## Ni₆PtPd (space group Pmm2)
PET-OMat-S (machine-learned potential) results
bulk modulus: 197 GPa

## Pd₃FeZr₂ (space group R-3m)
PBEsol results
formation energy: -0.43 eV per atom